Computed values

formula & symmetry & system & method & γ_surf [J m-2] \\
\hline
(10-10) rhombohedral intermetallic Pt2NiAl4 surface & R-3m & 4.8 Å slab & r²SCAN & 1.7 \\